DFT results

| compound | symmetry | system | method | remark | result |
|---|---|---|---|---|---|
| Ti₂MnCaO₆ | #105 | - | r2SCAN+U | - | B0 186 GPa |
| Nowotny–Juza MgLiAs | - | - | r2SCAN+rVV10 | - | B0 52 GPa |
| RbNa2BN2 | I4/mmm | - | HSE06 | - | calculated min. direct gap 3.72 eV |
| ZnGa(HPO₄)(PO₄)·2H₂O | #4 | spin-restricted | r2SCAN+rVV10 | - | density 3.26 g/cm3; cohesive energy Ec 4.55 eV/atom |
| Heusler AlTaNi₂(110) surface | - | - | r2SCAN | on (110), with the saddle 0.62 eV below the gas | DFT-r2SCAN reaction barrier for NH₃ dissociation starting from the free molecule and clean surface 0.00 eV |
| Pt2Sn3 | P63/mmc | (10-10) surface | r2SCAN+rVV10 | - | electron work function 4.59 eV |
| AlIn₂P₃ | #119 | - | r2SCAN | - | enthalpy of formation -0.48 eV/atom |
| Pb₄La₅(010) surface | #62 | - | r2SCAN+rVV10 | - | surface energy σ 0.95 J/m^2 |
| ordered HgSn₀.₅Si₀.₅P₂ | #82 | - | HSE06 | - | calculated min. direct gap 1.17 eV; calculated SOC-corrected band gap 1.16 eV |
| Pt₄CeCa₃(001) surface | #6 | - | the study of a molecule's splitting in DFT (r2SCAN, on a path from the gas that only a learned potential relaxed) | on the Ca side of (001) | DFT-r2SCAN reaction barrier for H₂S dissociation starting from the free molecule and clean surface 0.00 eV |
| V₂TiO₆(101) surface | #8 | - | r2SCAN+U+rVV10 | - | surface energy σ 1.02 J/m^2 |
| In₂Cs₈O₇(011) surface | #14 | - | r2SCAN | - | surface energy σ 0.34 J/m^2 |
| Nb₂TiZnO₈ | #15 | - | r2SCAN | - | mean atomic volume 11.0 A^3/atom |
| Zn₅K₂As₄(010) surface | #63 | - | r2SCAN+rVV10 | - | surface energy σ 0.64 J/m^2 |
| MoHfO₅ | #15 | - | HSE06 | - | calculated energy band gap 3.66 eV |
| RhGdTe | #216 | - | r2SCAN+rVV10 | - | density 9.32 g/cm3; energy above the convex hull of competing phases -54 meV/atom; cohesive energy Ec 5.42 eV/atom |
| V₂Hf₂C₃(311̄) surface | #12 | - | r2SCAN | - | electron work function 3.93 eV |
| Sc₃PS₂(103) surface | #71 | - | r2SCAN | - | adsorption energy of the undissociated NH₃ molecule with the r²SCAN meta-GGA -0.88 eV |
| TiZr₂N₃(103) surface | #71 | - | r2SCAN | - | electron work function 2.25 eV |
| double perovskite YBa₂SbO₆ | #225 | - | r2SCAN | - | r2SCAN high-frequency relative permittivity 3.95 |
| Sn₂Hf₅ | #12 | - | r2SCAN | - | B0 116 GPa |
| In4SbSe3 | I4/mmm | - | r2SCAN+rVV10 | - | lowest formation energy of an AB + BA antisite defect pair 1.17 eV |
| MoZrN(100) surface | #129 | slab: large | BEEF-vdW, on RPBE's structures | - | BEEF-vdW oxygen adsorption energy E_ads -2.38 eV |
| perovskite ZnGeO₃ | #62 | neutral vacant O site | HSE06 | - | change in net spin moment caused by a single vacancy 0.00 μ_B |